{"formula": "RaSi7P10", "sg": "P1", "xc": "AFQMC on cohesion (with the RPA's size correction)", "cohesive energy from auxiliary-field quantum Monte Carlo [eV/atom]": 4.271, "relative correlation contribution to the cohesive energy [%]": 47}
{"formula": "indium aluminum nitride (InAl2N3)", "sg": "Cmc21", "xc": "AFQMC on cohesion (with the RPA's size correction)", "cohesive energy from auxiliary-field quantum Monte Carlo [eV/atom]": 5.18, "relative correlation contribution to the cohesive energy [%]": 40.2}
{"formula": "Sc2O2S", "sg": "P63/mmc", "xc": "AFQMC on cohesion (with the RPA's size correction)", "cohesive energy from auxiliary-field quantum Monte Carlo [eV/atom]": 6.62, "relative correlation contribution to the cohesive energy [%]": 31}
{"formula": "rubidium aluminum phosphide (RbAlP)", "sg": "C2/m", "xc": "AFQMC on cohesion (with the RPA's size correction)", "cohesive energy from auxiliary-field quantum Monte Carlo [eV/atom]": 3.21, "relative correlation contribution to the cohesive energy [%]": 45.9}
{"formula": "β-Y2Si2O7", "xc": "AFQMC on cohesion (with the RPA's size correction)", "cohesive energy from auxiliary-field quantum Monte Carlo [eV/atom]": 6.96, "relative correlation contribution to the cohesive energy [%]": 28}
{"formula": "SrSiN2", "sg": "P21/c", "xc": "AFQMC on cohesion (with the RPA's size correction)", "cohesive energy from auxiliary-field quantum Monte Carlo [eV/atom]": 5.40, "relative correlation contribution to the cohesive energy [%]": 40}
{"formula": "zinc-blende GaAs", "xc": "AFQMC on cohesion (with the RPA's size correction)", "cohesive energy from auxiliary-field quantum Monte Carlo [eV/atom]": 3.39, "relative correlation contribution to the cohesive energy [%]": 48.7, "observed": "cohesive energy = 3.3 eV per atom (zincblende)"}
{"formula": "AlSiCN", "sg": "Pmc21", "xc": "AFQMC on cohesion (with the RPA's size correction)", "cohesive energy from auxiliary-field quantum Monte Carlo [eV/atom]": 6.04, "relative correlation contribution to the cohesive energy [%]": 33}
{"formula": "barium titanium nitride (BaTiN2)", "sg": "P4/nmm", "xc": "AFQMC on cohesion (with the RPA's size correction)", "cohesive energy from auxiliary-field quantum Monte Carlo [eV/atom]": 5.437, "relative correlation contribution to the cohesive energy [%]": 54}
{"formula": "Mg2TeSe", "sg": "R3m", "xc": "AFQMC on cohesion (with the RPA's size correction)", "cohesive energy from auxiliary-field quantum Monte Carlo [eV/atom]": 3.299, "relative correlation contribution to the cohesive energy [%]": 30}
{"formula": "CaCl2-type PtO2", "xc": "AFQMC on cohesion (with the RPA's size correction)", "cohesive energy from auxiliary-field quantum Monte Carlo [eV/atom]": 4.39, "relative correlation contribution to the cohesive energy [%]": 69}
{"formula": "potassium mercury tin telluride (K2HgSnTe4)", "sg": "I-42m", "xc": "AFQMC on cohesion (with the RPA's size correction)", "cohesive energy from auxiliary-field quantum Monte Carlo [eV/atom]": 2.58, "relative correlation contribution to the cohesive energy [%]": 49}